DFT results

Calculations on CuO8V3 in C2/m, no. 12 with WC yield a theoretical bandgap energy of 0.00 eV.